Q: What does HSE06-D3(BJ)//r2SCAN+rVV10 give for the reaction SiCl2(g) + H* → SiHCl2* (insertion in a surface bond) at a surface Ge atom on H-covered Ge(110) (1.36 nm² cell) (remark: not checked against measurements)?
A: The energy of adsorption before reaction, with negative values for bound states is -0.76 eV and the reaction energy with the separated reactants as the zero of energy, to the product is -2.21 eV.

Q: What does RPBE//r2SCAN+rVV10 give for the etch step (*O)SiF3 + CF4(g) → *OCF3 + SiF4(g) (CF4 breaking the last Si-O back bond; once the site has reacted with 2 HF) on α-cristobalite SiO2(101) with 4.9 F per nm² (1.63 nm² cell) (remark: not checked against measurements)?
A: The energy change on adsorption of the intact reactant (negative if bound) is 0.32 eV, the energy of the separated products relative to the separated reactants is -0.12 eV, the reaction energy from separated reactants to adsorbed products is 0.11 eV and the desorption energy of the gas-phase product is -0.23 eV.

Q: What does rev-vdW-DF2//r2SCAN+rVV10 give for the etch step (*Si)3Si• + CH3F(g) → (*Si)3SiF + CH3(g) (the dangling bond taking F from CH3F) on Si(111):H (1 H per top Si) (supercell cross-section 1.15 nm²) (remark: not checked against measurements)?
A: The energy change on adsorption of the intact reactant (negative if bound) is -0.15 eV, the energy of the separated products relative to the separated reactants is -0.78 eV, the reaction energy from separated reactants to adsorbed products is -0.89 eV and the desorption energy of the gas-phase product is 0.12 eV.

Task: estimate the HSE06-D3(BJ)//r2SCAN+rVV10 result for the ligand transfer F* + AlCl(CH3)2 → CH3* + AlFCl(CH3), which hands CH3 to a top Al atom (originally bonded to 2 O and 2 F) on fluorinated α-Al2O3(0001), θ(F) = 10.2 nm⁻² (1.37 nm^2 surface supercell) (remark: not checked against measurements; the starting site has a lower form).
Answer: energy of adsorption before the reaction step (negative if bound) -1.68 eV, net reaction energy including product desorption, relative to the separated reactants -0.31 eV, reaction energy from the separated reactants to the adsorbed products, before desorption -1.44 eV and product desorption energy 1.13 eV

Q: What does rev-vdW-DF2//r2SCAN+rVV10 give for the reaction BH3(g) → BH2* + H* (dissociative adsorption; BH2 goes to the Ge atom and H to the Si atom) at the two atoms of one dimer (bare Ge and bare Si) on clean Ge(001)-2x1 (periodic surface cell, 2.56 nm²) (remark: not checked against measurements)?
A: The energy of adsorption before reaction, with negative values for bound states is -1.49 eV.

Task: estimate the RPBE//r2SCAN+rVV10 result for the reaction SiHCl3(g) → SiCl3* + H* (dissociative adsorption; SiCl3 goes to the Si atom and H to the C atom) at two bonded surface atoms (bare Si and bare C) on otherwise H-covered 4H-SiC(11-20) (periodic surface cell, 1.07 nm²) (remark: not checked against measurements).
Answer: energy of adsorption before reaction, with negative values for bound states 0.24 eV and reaction energy with the separated reactants as the zero of energy, to the product -1.84 eV

Q: What does rev-vdW-DF2//r2SCAN+rVV10 give for the etch step (*N)2(*NH)Si(NH2) + HF(g) → (*N)2(*NH)SiF + NH3(g) (HF replacing NH2, with a neighbouring group of the surface as the proton's relay) on β-Si3N4(0001) with 6.0 NH2 and 6.0 NH per nm² (1.50 nm² cell) (remark: not checked against measurements)?
A: The energy of adsorption before the reaction step (negative if bound) is -0.73 eV, the net reaction energy including product desorption, relative to the separated reactants is -0.92 eV, the reaction energy from the separated reactants to the adsorbed products, before desorption is -1.28 eV and the product desorption energy is 0.36 eV.

Q: What does rev-vdW-DF2//r2SCAN+rVV10 give for the reaction SiH4(g) → SiH3* + H* (dissociative adsorption) at the two atoms of one dimer (bare Si and bare Si) on clean Si(001)-2×1, with one As atom just under the site (2.36 nm² cell) (remark: not checked against measurements)?
A: The energy of adsorption before reaction, with negative values for bound states is -0.35 eV and the reaction energy with the separated reactants as the zero of energy, to the product is -1.86 eV.

Q: What does HSE06-D3(BJ)//r2SCAN+rVV10 give for the reaction Al(CH3)3(g) → Al(CH3)2* + CH3* (dissociative adsorption; Al(CH3)2 goes to the As atom and CH3 to the Ga atom) at two bonded surface atoms (bare Ga and bare As) on unpassivated clean GaAs(110) surface (periodic surface cell, 1.35 nm²) (remark: not checked against measurements)?
A: The energy of adsorption before reaction, with negative values for bound states is -1.42 eV and the reaction energy with the separated reactants as the zero of energy, to the product is -1.55 eV.

Task: estimate the rev-vdW-DF2//r2SCAN+rVV10 result for the reaction O-H* + ZnEt2 → O-ZnEt* + C2H6 (first ligand exchange) on hydroxylated anatase TiO2(001) (4.7 terminal OH nm⁻²) (periodic surface cell, 1.28 nm²) (remark: not checked against measurements).
Answer: energy of adsorption before reaction, with negative values for bound states -0.50 eV, overall reaction energy, from separated reactants to separated products -1.64 eV, reaction energy from separated reactants to adsorbed products, before desorption -1.80 eV and desorption energy of the gaseous product 0.16 eV